Calculated properties

Q: What does derived from AMSET without the carriers' screening of phonons (r2SCAN's bands fitted to HSE06's, with spin-orbit coupling), and from the phonons' Boltzmann equation (r2SCAN) give for Cu2ZnSiSe2S2 (C2)?
A: The peak figure of merit with holes at 300 K for the calculated lattice is 0.046.

Q: What does derived from AMSET without the carriers' screening of phonons (r2SCAN's bands fitted to HSE06's, with spin-orbit coupling), and from the phonons' Boltzmann equation (r2SCAN+rVV10) give for chalcopyrite CuGaTe2 (I-42d)?
A: The peak figure of merit with holes at 300 K for the calculated lattice is 0.0359.

Task: estimate the derived from AMSET without the carriers' screening of phonons (r2SCAN's bands fitted to HSE06's, with spin-orbit coupling), and from the phonons' Boltzmann equation (r2SCAN+rVV10) result for Ga4SiSb2Te (I-42m).
Answer: peak figure of merit with holes at 300 K for the calculated lattice 0.0398

Task: estimate the derived from AMSET without the carriers' screening of phonons (r2SCAN's bands fitted to HSE06's, with spin-orbit coupling), and from the phonons' Boltzmann equation (r2SCAN+rVV10) result for Cd2Sn2AsP3 (C2).
Answer: peak figure of merit with holes at 300 K for the calculated lattice 0.0393